Calculations on orthorhombic Ca2AgAu (Amm2) with PET-OMAD-S (machine-learned potential) yield a bulk modulus of 43 GPa.

With HSE06 hybrid DFT, we obtain for orthorhombic ordered Cs0.25Rb0.5K0.25I (Cmmm) a bulk modulus of 10 GPa.

Calculations on tetragonal PdCu4 (I4/m) with MEAM (force field) yield a bulk modulus of 156 GPa.

Calculations on BaCaSr2Au8 (C2/m) with PET-OMat-S (machine-learned potential) yield a bulk modulus of 44 GPa.

Calculations on monoclinic Y2SnTe4 (C2/m) with MACE-MPA-0 (machine-learned potential) yield a bulk modulus of 31 GPa.

Calculations on rhombohedral TaW2N3 (R32) with PET-OMAD-S (machine-learned potential) yield a bulk modulus of 350 GPa.

With r2SCAN meta-GGA, we obtain for orthorhombic Y2MnCo2 (Immm) (remark: doubtful) a bulk modulus of 76 GPa.

With PET-OMAD-S (machine-learned potential), we obtain for tetragonal YInP2O8 (I-4m2) a bulk modulus of 141 GPa.

With DFT (PBEsol), we obtain for thortveitite-type In2Si2O7 a bulk modulus of 162 GPa.

With PET-OMAD-S (machine-learned potential), we obtain for tetragonal BaAl2Te4 (I422) a bulk modulus of 24 GPa.

With PET-OMAD-S (machine-learned potential), we obtain for triclinic ordered CsSbS0.5Se1.5 (P1) a bulk modulus of 13 GPa.

Calculations on cubic HfCo3 (Pm-3m) with DFT (PBEsol) yield a bulk modulus of 200 GPa.

With DFT (PBEsol), we obtain for orthorhombic Hf2MoN3 (Immm) a bulk modulus of 300 GPa.

Calculations on monoclinic ordered CuAl0.5Ga0.5I4 (C2) with Hartree-Fock yield a bulk modulus of 4 GPa.

With DFT (PBEsol), we obtain for monoclinic BaSbAuTe3 (P21/m) a bulk modulus of 33 GPa.

Calculations on hexagonal ordered Cs2NaAs0.5P0.5 (P-6m2) with DFT (PBEsol) yield a bulk modulus of 11 GPa.

With r2SCAN meta-GGA, we obtain for monoclinic Au6Bi3Te2Se (Cm) a bulk modulus of 60 GPa.

With HSE06 hybrid DFT, we obtain for hexagonal BaNi3Ga2 (P6/mmm) a bulk modulus of 93 GPa.

With HISS, we obtain for hexagonal BaZnGa (P-6m2) a bulk modulus of 34 GPa.

Calculations on tetragonal Pd5SnGe (P4/mmm) with MACE-MPA-0 (machine-learned potential) yield a bulk modulus of 134 GPa.

With DFT (PBEsol), we obtain for AlGaSSe2 (Cc) a bulk modulus of 27 GPa.

Calculations on tetragonal FrRbK2OCl2 (I4mm) with DFT (PBEsol) yield a bulk modulus of 16 GPa.

Calculations on monoclinic Ca3WO6 (C2/m) with DFT (PBEsol) yield a bulk modulus of 127 GPa.

Calculations on rhombohedral Lu2Sc3In2N7 (R3m) with DFT (PBEsol) yield a bulk modulus of 195 GPa.

Calculations on Ta2NbWAg2 (Cmmm) with DFT (PBEsol) yield a bulk modulus of 185 GPa.

Calculations on tetragonal ordered AlP0.6As0.4 (I-4m2) with PET-OMAD-S (machine-learned potential) yield a bulk modulus of 77 GPa.

With MACE-MPA-0 (machine-learned potential), we obtain for tetragonal Ti3Rh2Ag (P4/mmm) a bulk modulus of 151 GPa.

With SevenNet-0 (machine-learned potential), we obtain for Sc6Al2CO (Fm-3m) a bulk modulus of 94 GPa.

With rev-vdW-DF2, we obtain for trigonal Ti3S2Se4 (P-3m1) a bulk modulus of 40 GPa.

Calculations on tetragonal KBaSF (P4/nmm) with PET-MAD-S 1.6 (machine-learned potential) yield a bulk modulus of 35 GPa.

Calculations on orthorhombic NbTiMo4 (Cmm2) with PET-OMAD-S (machine-learned potential) yield a bulk modulus of 207 GPa.

With HSE06 hybrid DFT, we obtain for tetragonal V2MoAu (P4/mmm) a bulk modulus of 215 GPa.